Computed values

compound, space group, case, theory, result
Fe (iron), -, "(111)-oriented film, approximately 7 Å thick, with Ru on the outermost Fe sites", r2SCAN, DOS within ~0.2 eV of EF 0.961 states/eV per atom; spin polarization P close to the Fermi level 10.71 %; maximum atom-resolved spin moment 2.825 μ_B
InGaAlP3, No. 5, "Sn atom occupying a Ga lattice site (site 1 of 2), 1 in every 6 substituted", PBE, calculated maximum gap around the Fermi energy 1.358 eV; calculated energy gap between occupied and unoccupied states 0.000 eV
Li2HfF6 (lithium hexafluorohafnate), No. 162, "(11-20)-oriented surface, t_film = 5.0 Å", HSE06@PBE, E_vac − E_CBM 1.14 eV
CuHf2Sb3, No. 115, "neutral missing Sb atom (5-fold site), 24-atom cell, chemical potentials of the pure elements", PBE, E_form 2.64 eV
Mg2AlIn, P2/m, "Zn substituting for Al, 1 in 8", LDA, DOS within ~0.4 eV of EF 0.395 states/eV per atom
Li2Mn3NbO8, C2/m, "Ge substituting for Mn (site 2 of 2), 1 in 6", PBE, energy of substitution 1.02 eV
Pb2MoWO8, I-4, -, r2SCAN, conduction-band effective mass 1.17 m_e
Ni (nickel), No. 225, "(1 1 1)-oriented surface, t_film = 10.0 Å", PBEsol, total DOS at the Fermi energy 1.698 states/eV per atom; spin polarization P close to the Fermi level -79.65 %; maximum atom-resolved spin moment 0.683 μ_B
InAg3, I4/mmm, "(100) surface, 4.2 Å film", PBE, average distance from each atom to its closest neighbor 2.914 Å; geometric slab thickness excluding atomic radii 2.518 Å; shortest interatomic distance d_min 2.890 Å
SnGe2C3, No. 44, "(0 1 0)-oriented surface, film thickness: 10.0 Å, termination: H", r2SCAN, surface energy referenced to the bulk and molecular H2 -0.265 J m-2
GaAl4PSb4, No. 160, "(11-20)-oriented surface, t_film = 8.5 Å", PBE, calculated smallest direct gap 1.155 eV
Ag3Cu5O4, No. 8, "Pb atom occupying a Cu lattice site (site 1 of 4), 20% Pb substitution", PBEsol, c-axis length 10.16 Å; average nearest-neighbor distance at the 2-coordinate dopant site 2.443 Å; ΔV/V (per-atom volumes) 7.309 %